According to r²SCAN, InPd2Sn (Pmmn) has an absorption of a small sphere in water (400 to 700 nm) of 19 μm²/μm³ and an absorption of a small sphere in water (700 to 1350 nm) of 5.8 μm²/μm³. At the r2SCAN+rVV10 level, RbSe6Zr2 (Immm) shows an absorption of a small sphere in water (400 to 700 nm) of 16 μm²/μm³ and an absorption of a small sphere in water (700 to 1350 nm) of 2.3 μm²/μm³. At the r2SCAN+rVV10 level, Ag3Ba2Bi4Sr (P-4m2) shows an absorption of a small sphere in water (400 to 700 nm) of 15 μm²/μm³ and an absorption of a small sphere in water (700 to 1350 nm) of 8.9 μm²/μm³. According to r²SCAN, Ge2Pd4Si2Zr3 (Immm) has an absorption of a small sphere in water (400 to 700 nm) of 12 μm²/μm³ and an absorption of a small sphere in water (700 to 1350 nm) of 4.6 μm²/μm³. At the r²SCAN level, InRuY3 (Fmmm) shows an absorption of a small sphere in water (400 to 700 nm) of 16 μm²/μm³ and an absorption of a small sphere in water (700 to 1350 nm) of 5.6 μm²/μm³. According to r²SCAN, Ca2MgPd4As3 (P-4m2) has an absorption of a small sphere in water (400 to 700 nm) of 24 μm²/μm³ and an absorption of a small sphere in water (700 to 1350 nm) of 9.0 μm²/μm³. At the r²SCAN level, CaInSc (Pnma) shows an absorption of a small sphere in water (400 to 700 nm) of 26 μm²/μm³ and an absorption of a small sphere in water (700 to 1350 nm) of 4.5 μm²/μm³. According to r²SCAN, Ga2Mg5Sn (I4/mcm) has an absorption of a small sphere in water (400 to 700 nm) of 10 μm²/μm³ and an absorption of a small sphere in water (700 to 1350 nm) of 3.4 μm²/μm³. According to r2SCAN+rVV10, AlTeY2 (Cmcm) has an absorption of a small sphere in water (400 to 700 nm) of 21 μm²/μm³ and an absorption of a small sphere in water (700 to 1350 nm) of 8.1 μm²/μm³. At the r²SCAN level, In2Pd2Ti (Pmmn) shows an absorption of a small sphere in water (400 to 700 nm) of 14 μm²/μm³ and an absorption of a small sphere in water (700 to 1350 nm) of 4.9 μm²/μm³. At the r²SCAN level, CuSrZn3 (Cmcm) shows an absorption of a small sphere in water (400 to 700 nm) of 20 μm²/μm³ and an absorption of a small sphere in water (700 to 1350 nm) of 3.3 μm²/μm³. At the r²SCAN level, B2PTa5 (I4/mcm) shows an absorption of a small sphere in water (400 to 700 nm) of 13 μm²/μm³ and an absorption of a small sphere in water (700 to 1350 nm) of 4.6 μm²/μm³.